rVV10 run on Ta4SiSe8 (space group F-43m), (001) surface, 10.3 Å film finished: EA = 4.3 eV
B3PW91 run on BiNbO4 (space group P-1), Zn substituting for Bi (6-fold site), 1 in 4 (remark: doubtful) finished: total spin moment per cell = 0.499 Bohr magnetons, maximum atom-resolved spin moment = 0.120 Bohr magnetons
DFT-r2SCAN run on Pd6Ag5Bi (space group Cmmm) finished: volume = 17 Å³/atom
HSEsol run on MgMnP (space group P4/nmm), (100) facet, 5.6 Å film finished: net magnetization = 1.3 μB/atom
r2SCAN-L run on SrLaRh2N2 (space group P-4m2) finished: DOS within ~0.4 eV of E_F = 0.389 states/eV per atom
PET-MAD-S 1.6 (machine-learned potential) run on LaYAg2 (space group Fm-3m) finished: lowest zone-center optical phonon frequency (negative if imaginary) = 58.35 cm^-1
DFT-PBEsol run on WSTe (space group F-43m), (001) facet, 5.1 Å film finished: WF = 4.7 eV
PBEsol+DMFT run on L10 CoPt (space group P4/mmm), Ta substituting for Co, 1 in 16 finished: highest long-lived on-site d-electron moment in the paramagnetic (PM) phase = 1.441 Bohr magnetons, highest instantaneous on-site magnetic moment of the d electrons = 1.828 Bohr magnetons
DFT-HSE06 run on ScHf2B6 (space group P-31m), point defect Zr_Hf, 1 in 12 (remark: doubtful: it includes the strain energy of another functional's geometry) finished: energy of substitution = 0.1 eV
Stillinger-Weber (force field) run on ordered Cd0.4Hg0.4Zn0.2Se0.8S0.2 (space group Cm) finished: volume = 26 Å³/atom
DFT-r2SCAN run on NiAu (space group P4/nmm), (001) facet, 13.9 Å film finished: WF = 4.9 eV
DFT-r2SCAN run on ScNi8P2 (space group C2/m), (001) surface, 13.4 Å film finished: mean nearest-neighbor separation = 2.204 Å, distance between the top and bottom atomic planes of the slab = 11.70 Å, shortest nearest-neighbor distance = 2.118 Å